DFT results

Formula  System  Theory  Remark  Result
Mn + La system (two neutral atoms in free space)  spin treatment: unrestricted, state: lowest found  scalar-relativistic LDA  unlike r2SCAN's  net number of unpaired spins at a separation of 0.4 Å 2; net number of unpaired spins at a separation of 1.6 Å 0.00
Zn + Nb system (two neutral atoms in free space)  spin treatment: unrestricted, state: lowest found  scalar-relativistic r²SCAN  -  net number of unpaired spins at a separation of 1.3 Å 3; net number of unpaired spins at a separation of 1.4 Å 5; net number of unpaired spins at a separation of 1.5 Å 5; net number of unpaired spins at a separation of 1.6 Å 5; net number of unpaired spins at a separation of 1.8 Å 5; net number of unpaired spins at a separation of 2 Å 5
an isolated pair of neutral Zr and Pb atoms  lowest electronic state found, spin-unrestricted  scalar-relativistic r²SCAN  -  net number of unpaired spins at a separation of 0.35 Å 0.00; net number of unpaired spins at a separation of 0.4 Å 4; net number of unpaired spins at a separation of 0.45 Å 6; net number of unpaired spins at a separation of 0.6 Å 2; net number of unpaired spins at a separation of 0.7 Å 2; net number of unpaired spins at a separation of 0.8 Å 2
Mg + Lu system (two neutral atoms in free space)  spin treatment: unrestricted, state: lowest found  scalar-relativistic MP2  unlike r2SCAN's  net number of unpaired spins at a separation of 0.9 Å 1; net number of unpaired spins at a separation of 2 Å 3; net number of unpaired spins at a separation of 2.2 Å 3
an isolated pair of neutral Zr and Hg atoms  lowest electronic state found, spin-unrestricted  scalar-relativistic r²SCAN  -  net number of unpaired spins at a separation of 0.9 Å 2; net number of unpaired spins at a separation of 1 Å 4; net number of unpaired spins at a separation of 1.1 Å 4; net number of unpaired spins at a separation of 1.2 Å 4; net number of unpaired spins at a separation of 1.3 Å 4; net number of unpaired spins at a separation of 1.4 Å 4
an isolated pair of neutral Tc and Ru atoms  lowest electronic state found, spin-unrestricted  scalar-relativistic r²SCAN  -  net number of unpaired spins at a separation of 0.8 Å 3; net number of unpaired spins at a separation of 0.9 Å 3; net number of unpaired spins at a separation of 1 Å 3; net number of unpaired spins at a separation of 1.1 Å 3; net number of unpaired spins at a separation of 1.2 Å 3; net number of unpaired spins at a separation of 1.3 Å 3
Ge + As system (two neutral atoms in free space)  spin treatment: unrestricted, state: lowest found  scalar-relativistic Hartree-Fock  unlike r2SCAN's  net number of unpaired spins at a separation of 0.25 Å 3
Ca + Te system (two neutral atoms in free space)  spin treatment: unrestricted, state: lowest found  scalar-relativistic ωB97M-V  unlike r2SCAN's  net number of unpaired spins at a separation of 0.35 Å 0.00; net number of unpaired spins at a separation of 1.4 Å 0.00
Li + Hf system (two neutral atoms in free space)  spin treatment: unrestricted, state: lowest found  scalar-relativistic ωB97M-V  unlike r2SCAN's  net number of unpaired spins at a separation of 0.3 Å 3; net number of unpaired spins at a separation of 0.45 Å 1; net number of unpaired spins at a separation of 1.8 Å 1
B + Hg system (two neutral atoms in free space)  spin treatment: unrestricted, state: lowest found  scalar-relativistic Hartree-Fock  unlike r2SCAN's  net number of unpaired spins at a separation of 1.2 Å 3; net number of unpaired spins at a separation of 1.3 Å 3; net number of unpaired spins at a separation of 1.4 Å 3; net number of unpaired spins at a separation of 1.5 Å 3; net number of unpaired spins at a separation of 1.6 Å 3
Al + Co system (two neutral atoms in free space)  spin treatment: unrestricted, state: lowest found  scalar-relativistic r²SCAN  -  net number of unpaired spins at a separation of 0.15 Å 2; net number of unpaired spins at a separation of 0.2 Å 2; net number of unpaired spins at a separation of 0.25 Å 2; net number of unpaired spins at a separation of 0.3 Å 0.00; net number of unpaired spins at a separation of 0.35 Å 0.00; net number of unpaired spins at a separation of 0.4 Å 0.00
Zr + In system (two neutral atoms in free space)  spin treatment: unrestricted, state: lowest found  scalar-relativistic Hartree-Fock  unlike r2SCAN's  net number of unpaired spins at a separation of 0.4 Å 3; net number of unpaired spins at a separation of 0.45 Å 5; net number of unpaired spins at a separation of 0.7 Å 5; net number of unpaired spins at a separation of 0.8 Å 5; net number of unpaired spins at a separation of 0.9 Å 5; net number of unpaired spins at a separation of 1 Å 5
Sn + Hg system (two neutral atoms in free space)  spin treatment: unrestricted, state: lowest found  scalar-relativistic ωB97M-V  unlike r2SCAN's  net number of unpaired spins at a separation of 0.4 Å 0.00
an isolated pair of neutral F and Ti atoms  lowest electronic state found, spin-unrestricted  scalar-relativistic r²SCAN  -  net number of unpaired spins at a separation of 1.5 Å 3
an isolated pair of neutral Cr and Ir atoms  lowest electronic state found, spin-unrestricted  scalar-relativistic Hartree-Fock  unlike r2SCAN's  net number of unpaired spins at a separation of 0.5 Å 5
B + C system (two neutral atoms in free space)  spin treatment: unrestricted, state: lowest found  scalar-relativistic ωB97M-V  unlike r2SCAN's  net number of unpaired spins at a separation of 1 Å 1
an isolated pair of neutral He and Os atoms  lowest electronic state found, spin-unrestricted  scalar-relativistic MP2  unlike r2SCAN's  net number of unpaired spins at a separation of 0.35 Å 2; net number of unpaired spins at a separation of 0.4 Å 2; net number of unpaired spins at a separation of 0.45 Å 2; net number of unpaired spins at a separation of 0.5 Å 2; net number of unpaired spins at a separation of 0.6 Å 2; net number of unpaired spins at a separation of 0.7 Å 2
Ga + Pt system (two neutral atoms in free space)  spin treatment: unrestricted, state: lowest found  scalar-relativistic r²SCAN  -  net number of unpaired spins at a separation of 0.8 Å 1; net number of unpaired spins at a separation of 0.9 Å 1; net number of unpaired spins at a separation of 1 Å 1; net number of unpaired spins at a separation of 1.1 Å 1; net number of unpaired spins at a separation of 1.2 Å 1; net number of unpaired spins at a separation of 1.3 Å 1
Ca + Cr system (two neutral atoms in free space)  spin treatment: unrestricted, state: lowest found  scalar-relativistic Hartree-Fock  unlike r2SCAN's  net number of unpaired spins at a separation of 1.8 Å 6; net number of unpaired spins at a separation of 2 Å 6
Be + Rb system (two neutral atoms in free space)  spin treatment: unrestricted, state: lowest found  scalar-relativistic ωB97M-V  unlike r2SCAN's  net number of unpaired spins at a separation of 0.8 Å 1; net number of unpaired spins at a separation of 1.1 Å 1; net number of unpaired spins at a separation of 1.2 Å 1; net number of unpaired spins at a separation of 1.3 Å 1; net number of unpaired spins at a separation of 1.4 Å 1; net number of unpaired spins at a separation of 1.5 Å 1
Ag + Pt system (two neutral atoms in free space)  spin treatment: unrestricted, state: lowest found  scalar-relativistic MP2  unlike r2SCAN's  net number of unpaired spins at a separation of 1.2 Å 5
K + As system (two neutral atoms in free space)  spin treatment: unrestricted, state: lowest found  scalar-relativistic r²SCAN  -  net number of unpaired spins at a separation of 0.2 Å 2; net number of unpaired spins at a separation of 0.25 Å 2; net number of unpaired spins at a separation of 0.3 Å 2; net number of unpaired spins at a separation of 0.35 Å 2; net number of unpaired spins at a separation of 0.4 Å 2; net number of unpaired spins at a separation of 0.45 Å 2
Ag + Cs system (two neutral atoms in free space)  spin treatment: unrestricted, state: lowest found  scalar-relativistic CCSD(T)  unlike r2SCAN's  net number of unpaired spins at a separation of 0.6 Å 4
Br + Rb system (two neutral atoms in free space)  spin treatment: unrestricted, state: lowest found  scalar-relativistic r²SCAN  spin-contaminated, so the true ground state's may differ  net number of unpaired spins at a separation of 0.4 Å 0.00